First-principles data

Crystal; Case; Method; Remark; Quadrupole coupling C_Q of ¹⁷O [MHz]; Field-gradient asymmetry η
underdense amorphous InGaZnO4 of density 5.53 g/cm³; O atom (bonded to 2 In, 1 Ga and 1 Zn at 1.92 to 2.29 Å), defect-free, melt-quenched sample 2; DFT-r2SCAN; "such values missed their lab check; a learned potential made the glass"; -1.98; 0.88